## ZrGe in Cmcm
PBE results
ΔH_f: -0.81 eV atom⁻¹

## Mo2Co in Fm-3m
WC results
remark: not the ground state
ΔH_f: 0.65 eV atom⁻¹

## NbV3O8 in Cmmm
r2SCAN results
remark: doubtful: it includes the strain energy of another functional's geometry
ΔH_f: -2.69 eV atom⁻¹

## CdHgS2 in P3m1
PBEsol results
ΔH_f: -0.39 eV atom⁻¹

## Sr3Mg3FeBi4 in P63mc
PBE results
ΔH_f: -0.37 eV atom⁻¹

## Sr7Ni2MnO12 in C2
PBE+U results
ΔH_f: -2.45 eV atom⁻¹

## TiTaAlC in P-6m2
r2SCAN results
ΔH_f: -0.73 eV atom⁻¹

## Bi3Se2S in P-3m1
PET-MAD-S 1.6 (machine-learned potential) results
ΔH_f: -0.13 eV atom⁻¹

## YCoGa9 in P63/mmc
PBE results
ΔH_f: -0.21 eV atom⁻¹

## WMo3 in P2/m
PET-MAD-S 1.6 (machine-learned potential) results
ΔH_f: 0.00 eV atom⁻¹

## NaH4GaO4 in P2/m
MACE-MPA-0 (machine-learned potential) results
remark: doubtful: it includes the strain energy of another functional's geometry
ΔH_f: -1.45 eV atom⁻¹

## NbSnS3Se in P3m1
PBE+D3(BJ) results
ΔH_f: -0.62 eV atom⁻¹